crystal	space group	system	method	remark	result
V3W	Immm	-	r2SCAN	-	D(E) averaged from about 0.4 eV below to about 0.4 eV above EF 1.261 states/eV per atom
Mg3In2Ge3N8	P-4	Na_Mg (site 1 of 2), sublattice concentration 1/6	r2SCAN	-	net spin magnetic moment per cell 1 Bohr magnetons; highest spin moment of any atom 0.392 Bohr magnetons
In2GeSTe2	Fmm2	-	PBEsol	-	a-axis lattice constant 5.928 angstrom; length of lattice vector b 5.934 angstrom; unit-cell parameter c 17.64 angstrom; mass density 6.312 g/cc; mean nearest-neighbour distance 2.779 angstrom; mean Ge NN distance 2.531 angstrom
Mg3In2Sn3	P-1	Cd substituting for Sn (next to 4 In, 6 Mg and 2 Sn), 1 in 12	r2SCAN	doubtful: the cells may differ in a second way, such as a distortion that only some of them made, so their differences needn't come from the stated change	D(E) averaged from about 0.4 eV below to about 0.4 eV above EF 0.352 states/eV per atom
tetragonal zinc orthotitanate	-	Cu_Zn (6-fold site), sublattice concentration 1/8	HSE06	-	substitution energy 1.74 eV
antimony selenobromide	P3m1	-	rVV10	-	elastic stiffness c44 12.09 GPa; isotropic Poisson ratio (VRH) 0.282
Mg2Sc3Pd4 (10-10) surface	P-3m1	7.9 Å slab	SevenNet-l3i5 (machine-learned potential)	-	surface formation energy 0.91 J/m^2
RhCoZnAl (1 1 0) surface	F-43m	4.1 Å slab	PBEsol	-	net spin moment 0.28 μB per atom
LaCo2Zn5	-	film with its surfaces parallel to the (010) planes, about 7 Å thick, orientation given in the ordered crystal's axes, with gallium in place of the outermost zinc	HSE06	-	workfunction 3.99 eV
Al5N3O3	Pmm2	neutral O vacancy (2-fold site), 44-atom cell	DD-r2SCANH	-	calculated largest spacing between adjacent energy levels near the Fermi level 4.848 eV; calculated E_LUMO − E_HOMO 4.848 eV
Zn2OSe (1 1 0) surface	I-42d	3.6 Å slab	HSE06	-	electron affinity χ 3.17 eV
Mg2Ga (10-11) surface	P63/mmc	10.6 Å slab	v2-sregTM	-	calculated band-gap energy 0.00 eV
MgPd2As	-	film with its surfaces parallel to the (001) planes, about 8 Å thick, orientation given in the ordered crystal's axes, with zinc in place of the outermost magnesium	r2SCAN	-	D(E) averaged from about 0.2 eV below to about 0.2 eV above EF 0.450 states/eV per atom
Sr2Zn4Ga3Ge	C222	neutral Ga_Zn (site 3 of 3), supercell size: 30 atoms	HSE06	-	D(E) averaged from about 0.4 eV below to about 0.4 eV above EF 0.290 states/eV per atom
strontium carbonate	Imm2	Si_C, sublattice concentration 1/8	SCAN	-	calculated largest spacing between adjacent energy levels near the Fermi level 3.889 eV; calculated E_LUMO − E_HOMO 3.889 eV
InGaTe2	I4/mcm	(101) surface, 5.2 Å film	r2SCAN	doubtful: it includes the strain energy of another functional's geometry	surface formation energy 0.14 J/m^2